Simulation summary

When magnesium-site gallium complexed with magnesium-site gallium in magnesium oxide (charge -1, spin 1/2, about C2h symmetry, nucleus: Mg with 6 O at 2.07 to 2.12 Å, 4.23 Å from the atom with the most spin, mean of 2 alike) is calculated with DD-PBE0 on HSE06 geometries (remark: this charge is never the stable one), the quadrupole coupling eQVzz/h of ²⁵Mg is -2.11 MHz and the net spin on the atom (in its Voronoi cell) is 0.004 electrons. When aluminum-site magnesium complexed with aluminum-site gallium in sapphire (alumina) (charge +1, spin 1, about C1 symmetry, nucleus: Mg with 6 O at 1.94 to 2.34 Å, part of the defect, 2.34 Å from the atom with the most spin) is calculated with DD-PBE0 on HSE06 geometries, the quadrupole coupling eQVzz/h of ²⁵Mg is 11.6 MHz and the net spin on the atom (in its Voronoi cell) is 0.005 electrons. When hafnium-site titanium complexed with hafnium-site magnesium in ferroelectric orthorhombic hafnium oxide (charge -1, spin 1/2, about C1 symmetry, nucleus: Mg with 7 O at 2.08 to 2.46 Å, part of the defect, 2.08 Å from the atom with the most spin) is calculated with DD-PBE0 on HSE06 geometries (remark: this charge is never the stable one; the electron may be partly the host's own), the quadrupole coupling eQVzz/h of ²⁵Mg is 9.34 MHz and the net spin on the atom (in its Voronoi cell) is -0.005 electrons. When silicon-site magnesium complexed with silicon-site aluminum in 4H-silicon carbide (P6_3mc) (4H polytype, charge 0, spin 3/2, on the hexagonal site of Si and the quasi-cubic site of Si, about Cs symmetry, nucleus: Mg with 4 C at 2.10 to 2.13 Å, part of the defect, 2.1 Å from the atom with the most spin) is calculated with DD-PBE0 on HSE06 geometries, the quadrupole coupling eQVzz/h of ²⁵Mg is 1.85 MHz and the net spin on the atom (in its Voronoi cell) is 0.152 electrons. We ran r²SCAN on HSE06 geometries on aluminum-site magnesium complexed with aluminum-site calcium in aluminum nitride (charge 0, spin 1, about Cs symmetry, nucleus: Mg with 4 N at 2.00 to 2.06 Å, part of the defect, 3.3 Å from the atom with the most spin) (remark: the ground state is unsure) and found that its quadrupole coupling eQVzz/h of ²⁵Mg is 8.16 MHz and its net spin on the atom (in its Voronoi cell) is -0.002 electrons.